Sr₂AuAl (R3m), (112̄0) surface, 9.0 Å thin film by MS0 -> average DOS within approximately ±0.2 eV of the Fermi level 0.886 states/eV per atom
SrMg₄Ga₂ (Cmmm), (100) surface, 4.5 Å thin film by DFT (PBEsol) (remark: doubtful) -> average DOS within approximately ±0.2 eV of the Fermi level 0.653 states/eV per atom
La6GaSb2, (10-10) film, about 15 Å thick (on the ordered crystal's own axes), with Lu for the outermost La by HISS -> average DOS within approximately ±0.2 eV of the Fermi level 0.978 states/eV per atom
ZrAu (P4/mmm), (110) surface, 10.7 Å film by SCAN+rVV10 -> average DOS within approximately ±0.2 eV of the Fermi level 1.109 states/eV per atom